{"compound": "(0 1 0) Bi2Sr2O2S3 surface", "space_group": "C2/m", "system": "5.9 Å film", "method": "PBEsol", "remark": "doubtful: the gap is so narrow that the bands may be crossed or inverted", "calculated band gap [eV]": 0.13}
{"compound": "GaMg2", "space_group": "P6_3/mmc", "method": "HSE06", "calculated band gap [eV]": 0.00}
{"compound": "BaPtCu", "space_group": "P-6m2", "system": "Au substituting for Pt, 1 in 8", "method": "OFR2", "average DOS within approximately ±0.4 eV of the Fermi level [states/eV per atom]": 0.412}
{"compound": "Ge2SiC", "space_group": "Pm", "system": "Ga substituting for Si (next to 3 C), 1 in 6", "method": "MACE-MPA-0 (machine-learned potential)", "substitution energy [eV]": 0.37}
{"compound": "niobyl arsenate", "space_group": "P4/n", "system": "Nb-site Hf (Hf_Nb), 1 in 4", "method": "LDA", "cell spin magnetic moment [μ_B]": 1}
{"compound": "NiCoGe", "system": "(10-10) slab, about 11 Å thick (on the ordered crystal's own axes), with Ir for the outermost Co", "method": "PBEsol", "vacuum work function [eV]": 5.18}
{"compound": "ZrAg2RbCsTe4", "space_group": "P2", "system": "Te-site Bi (Bi_Te) (site 1 of 2), 1 in 16", "method": "PBEsol", "substitution energy [eV]": 1.89}
{"compound": "beta-molybdenum diboride", "space_group": "R-3m", "system": "Mo-site Fe (Fe_Mo), 1 in 8", "method": "mBEEF", "average DOS within approximately ±0.4 eV of the Fermi level [states/eV per atom]": 0.333}
{"compound": "AgYBaSe3", "space_group": "Cmcm", "method": "r2SCAN", "calculated Eg (direct) [eV]": 1.955}
{"compound": "Ta2Mn", "space_group": "I4/mmm", "system": "(001) surface, 19.3 Å film", "method": "r²SCAN+rVV10", "average DOS within approximately ±0.2 eV of the Fermi level [states/eV per atom]": 0.573}
{"compound": "(1 1 0) AgZrHfMg surface", "space_group": "P4mm", "system": "4.5 Å film", "method": "LDA", "remark": "doubtful: it includes the strain energy of another functional's geometry", "surface energy per unit area [J/m²]": 1.59}
{"compound": "(0 0 1) Pd3K2Te4 surface", "space_group": "Fmmm", "system": "13.5 Å film", "method": "TASK", "calculated Eg (direct) [eV]": 1.042}